Computed values

| Crystal | Symmetry | System | Method | Result |
|---|---|---|---|---|
| CoPt3Ge4 (cobalt platinum germanide) | Pm, no. 6 | +1.5% isotropic strain within the (001) plane | DFT-PBE | longest Ge bond length in the first coordination shell 2.946 Å; lattice strain Δd/d0 of the (001) planes -1.544 % |
| Sn3Ge4Te7 | C2/m, no. 12 | +1.5% isotropic strain within the (010) plane | DFT-r2SCAN | longest Ge bond length in the first coordination shell 3.251 Å; lattice strain Δd/d0 of the (010) planes -0.732 % |
| GeSc2SeTe3 | Imm2, no. 44 | uniaxially strained by +1.5% along [001] | DFT-PBEsol | longest Ge bond length in the first coordination shell 3.259 Å; mean transverse normal strain -0.159 % |
| Zn2GeSiN4 | Pc, no. 7 | +2.25% isotropic strain within the (001) plane | DFT-PBEsol | longest Ge bond length in the first coordination shell 1.891 Å; lattice strain Δd/d0 of the (001) planes -1.442 % |
| Pd2Ni2GeSi3 | Pm, no. 6 | uniaxially strained by +0.75% along [001] | DFT-PBE | longest Ge bond length in the first coordination shell 2.684 Å; mean transverse normal strain -0.266 % |
| WMoGe2Si2 | Amm2, no. 38 | +1% isotropic strain within the (001) plane | DFT-r2SCAN | longest Ge bond length in the first coordination shell 2.713 Å; lattice strain Δd/d0 of the (001) planes -0.368 % |
| GeSiO4 | Cmmm, no. 65 | -0.8% isotropic strain within the (001) plane | DFT-PBE | longest Ge bond length in the first coordination shell 1.935 Å; lattice strain Δd/d0 of the (001) planes 0.464 % |
| CsRbGe2Cl6 | Pm | +0.8% uniaxial strain along [100] | DFT-PBEsol | longest Ge bond length in the first coordination shell 2.338 Å; mean transverse normal strain -0.249 % |
| orthorhombic nickel germanide | Pnma, no. 62 | uniaxially strained by -0.5% along [001] | DFT (LDA) | longest Ge bond length in the first coordination shell 2.457 Å; mean transverse normal strain 0.160 % |
| Ti2SiGe | Pmmm, no. 47 | uniaxially strained by -3% along [001] | DFT-PBEsol | longest Ge bond length in the first coordination shell 2.841 Å; mean transverse normal strain 0.963 % |
| Mg2SnGeO6 | Cm, no. 8 | +1.6% isotropic strain within the (100) plane | DFT-PBEsol | longest Ge bond length in the first coordination shell 1.870 Å; lattice strain Δd/d0 of the (100) planes -1.594 % |
| Si4CGe3 | Amm2, no. 38 | uniaxially strained by -3% along [100] | DFT-PBEsol | longest Ge bond length in the first coordination shell 2.447 Å |
| RuNiGeSi | Pmn2_1, no. 31 | uniaxially strained by -2% along [100] | DFT-r2SCAN | longest Ge bond length in the first coordination shell 2.703 Å; mean transverse normal strain 0.517 % |
| Si5C3Ge2 | Imm2, no. 44 | +2% isotropic strain within the (001) plane | DFT-r2SCAN | longest Ge bond length in the first coordination shell 2.338 Å; lattice strain Δd/d0 of the (001) planes -1.573 % |
| PdNiGe2 (palladium nickel germanide) | Pmn2_1, no. 31 | uniaxially strained by +1.2% along [010] | DFT-PBEsol | longest Ge bond length in the first coordination shell 2.893 Å; mean transverse normal strain -0.475 % |
| MoGeSi | Cmcm, no. 63 | - | DFT-PBE | longest Ge bond length in the first coordination shell 2.752 Å |